Calculated properties

Within DFT-r2SCAN, Y₂IrGe₂ (C2/m) is found to have a resistivity times mean free path along worst axis of 34.7 ×10⁻¹⁶ Ω m².
Within DFT-r2SCAN, Zr₃Fe (Immm) is found to have a resistivity times mean free path along worst axis of 19.4 ×10⁻¹⁶ Ω m².
TiPS (Immm) was studied in DFT-r2SCAN, where its resistivity times mean free path along worst axis equals 286 ×10⁻¹⁶ Ω m².
Within DFT-r2SCAN, Sr2RhPd4Sb3 (P-4m2) is found to have a resistivity times mean free path along worst axis of 37.7 ×10⁻¹⁶ Ω m².